DFT results

Ti2V2CN [C2/m] | MACE-MPA-0 (machine-learned potential) | atomic volume 11.8 Å3/atom